Simulation summary

r²SCAN+rVV10 predicts that a Mo(100) (Im-3m)/ZrN(100) (Fm-3m) junction has a work of separation W_sep of 5.62 J/m^2, a shortest distance across the interface of 2.15 angstrom and a Φ(Mo) − Φ(ZrN) of 1.71 eV.

r²SCAN+rVV10 with HSE06 band edges predicts that Ba4As2O(001) (I4/mmm) with a SrSiO3(11-1) (C2/c) overlayer has a valence band offset (SrSiO3 relative to Ba4As2O) of -4.74 eV and a conduction band offset (SrSiO3 relative to Ba4As2O) of 0.59 eV.